Computed values

Within SevenNet-0 (machine-learned potential), YSc4Al2N7 (Cm, No. 8) is found to have a formation energy per atom of -1.6 eV per atom.
InGaSc2O6 (Cm) was studied in SevenNet-0 (machine-learned potential), where its formation energy per atom equals -2.6 eV per atom.
Ga5AlP5N (Cm, No. 8) was studied in DFT (PBE), where its formation energy per atom equals -0.4 eV per atom.
Within DFT (r2SCAN), TlPbI3 (Cmcm, No. 63) is found to have a formation energy per atom of -0.9 eV per atom.
Within DFT-LDA, TaNbRu2 (P4/mmm) (remark: doubtful: it includes the strain energy of another functional's geometry) is found to have a formation energy per atom of -0.3 eV per atom.
HfZr2GeO8 (P2/m) was studied in DFT (PBEsol), where its formation energy per atom equals -3.1 eV per atom.
Within DFT (PBEsol), Ba4Cl3F5 (Pm) is found to have a formation energy per atom of -3.4 eV per atom.
Within DFT (PBEsol), Hf5ZrN6 (C2/m, No. 12) is found to have a formation energy per atom of -2.0 eV per atom.
Li3Al2 (R-3m, No. 166) was studied in r2SCAN+D3(BJ) (remark: doubtful: it includes the strain energy of another functional's geometry), where its formation energy per atom equals -0.2 eV per atom.
A sheet of Hf3ZrS5Se3 (Pm) (1 layer) was studied in r2SCAN+D3(BJ), where its formation energy per atom equals -1.7 eV per atom.
Mg2TiSnO6 (R3, No. 146) was studied in DFT (PBE) (remark: doubtful: it includes the strain energy of another functional's geometry), where its formation energy per atom equals -2.5 eV per atom.
As measured, GaP (F-43m) has a formation enthalpy of -0.529 eV/atom (cubic). Within PET-OMat-S+D3(BJ) (machine-learned potential), GaP is found to have a formation energy per atom of -0.4 eV per atom.